Calculated properties

alpha-manganese(II) sulfate was studied in r2SCAN+U, by a search for non-collinear orders, where its net moment with spins free to turn equals 0.00 μB per formula unit.
Within r2SCAN+rVV10, monoclinic Cu3 Ga2 Sb3 in P21/c is found to have a density of 6.81 g/cm³, an energy above competing phases of 59 meV/atom, a cohesive energy of 3.41 eV/atom and a states at Fermi level of 0.25 per eV per atom.
orthorhombic B1 C1 Ta2 in Cmcm was studied in r²SCAN, where its shear modulus equals 180 GPa and its Young's modulus equals 449 GPa.
Na2FeMoO4 in P2/m was studied in r2SCAN+U, where its net magnetic moment equals 0.0 μB/atom.
Within r2SCAN+rVV10, Zn2MnWS6 in C2 is found to have a volume of 23 Å³/atom.
Within r2SCAN+rVV10, monoclinic Hf2 O6 Te1 in P21/c is found to have a density of 8.81 g/cm³, an energy above competing phases of 56 meV/atom and a cohesive energy of 6.56 eV/atom.
Measurements on Y2O3 (Ia-3) find a band gap of 5.6 eV (approximate). Within HSE, cubic yttria in Ia-3 is found to have a calculated least direct gap of 5.68 eV and a calculated band gap with spin-orbit coupling of 5.65 eV.
monoclinic Fe2 O9 W2 in P21/m was studied in r²SCAN, where its density equals 5.72 g/cm³, its energy above competing phases equals 123 meV/atom and its cohesive energy equals 5.86 eV/atom.
tetragonal Cs2 Cu1 Mn2 Te4 Tl1 in P42/nnm was studied in r2SCAN+rVV10, where its formation energy equals -0.6 eV/atom.
Within PBEsol+DMFT at 600 K with a fixed double counting, paramagnetic, monoclinic Cr2 Ge2 Ti1 Zr1 in P21/m (double counting: fixed, bands: pbesol, kelvin: 600) is found to have a paramagnet's gap by DMFT of 0.0 eV, a mass enhancement by DMFT of 2.61, an electronic heat capacity coefficient γ by DMFT, per formula unit of 48.9 mJ/(mol K²), a lasting local moment by DMFT of 1.80 μB and an instantaneous local moment by DMFT of 2.72 μB.
Within PBEsol+DMFT at 600 K with a fixed double counting, triclinic B15 C1 Fe8 in P1 (double counting: fixed, bands: pbesol, kelvin: 600) is found to have a magnetic ions' share of the states at the poorer edge of the gap by DMFT, taken as 0 if there is no gap or a wide band sets it of 0.00 %.
Within r2SCAN+U, monoclinic Ca1 Ni1 O4 Sc1 in P2/c is found to have a formation energy of -2.7 eV/atom.
Within r²SCAN, monoclinic Ba3 Fe1 N4 Ti1 in P21/m is found to have a density of 5.22 g/cm³, an energy above competing phases of 103 meV/atom and a cohesive energy of 4.81 eV/atom.
Y3CuO5 in P21/m was studied in r²SCAN, where its net magnetic moment equals 0.0 μB/atom.
tetragonal Cu1 Si1 Zr2 in P42/nmc was studied in r²SCAN (remark: the magnetic order is undecided), where its net magnetic moment equals 0.1 μB/atom.
orthorhombic As1 C1 Cr2 V1 in Cmcm was studied in r²SCAN, where its largest atomic moment equals 2.18 μB, its magnetisation equals 0.00 T, its size of the spin polarisation at Fermi level equals 0.00 % and its lead of parallel spins over the best other order equals -170 meV per magnetic atom.
orthorhombic Ag1 Nb1 O4 Pd1 in Pca21 was studied in r²SCAN, where its net magnetic moment equals 0.0 μB/atom.
Within r2SCAN+rVV10, TiMoCo2Ge2 in I-42d is found to have a volume of 14 Å³/atom.
trigonal Mg3 S6 Si2 in P-31c was studied in r2SCAN+rVV10, where its volume equals 20 Å³/atom.
Within r²SCAN, the (010) face of orthorhombic Be3 P4 Zn3 in Pmm2 is found to have a surface energy of 0.7 J/m2.
Within r²SCAN, Sc2AlN3 in Pmn21 (no spin) is found to have a formation energy of -2.0 eV/atom.
Within r²SCAN, zinc blende Sn0.5Si0.5 is found to have a net magnetic moment of 0.0 μB/atom.
Within r²SCAN, orthorhombic Ca3 O5 Ru1 in Pmma is found to have a density of 4.38 g/cm³, an energy above competing phases of 79 meV/atom and a cohesive energy of 5.48 eV/atom.
hexagonal Cu1 La1 Si1 in P-6m2 was studied in r²SCAN, where its density equals 5.96 g/cm³, its cohesive energy equals 4.82 eV/atom and its states at Fermi level equals 0.514 per eV per atom.
trigonal Sn2 Ti1 W1 in P-3m1 was studied in r²SCAN, where its largest atomic moment equals 0.86 μB, its magnetisation equals 0.02 T and its size of the spin polarisation at Fermi level equals 12 %.
SrBiCdFeO6 in R3 was studied in r2SCAN+U, where its bulk modulus equals 143 GPa.
monoclinic C1 Mo2 Nb3 in P21/m was studied in r²SCAN, where its volume equals 15 Å³/atom.
B2 RhGa in Pm-3m was studied in r2SCAN+rVV10, where its density equals 10.69 g/cm³, its cohesive energy equals 5.17 eV/atom and its states at Fermi level equals 0.293 per eV per atom.
Within r²SCAN, monoclinic Bi1 Rh2 Si3 in P21/m is found to have a density of 7.88 g/cm³, an energy above competing phases of 99 meV/atom, a cohesive energy of 5.00 eV/atom and a states at Fermi level of 0.34 per eV per atom.
tetragonal Mg1 Pt2 S4 Zn1 in P-4m2 was studied in r2SCAN+rVV10, where its net magnetic moment equals 0.0 μB/atom.
Within r2SCAN+rVV10, CsPb2BSe4 in R3 is found to have a volume of 32 Å³/atom.
Within r2SCAN+U, CoSbO4 in I41md is found to have a formation energy of -1.5 eV/atom.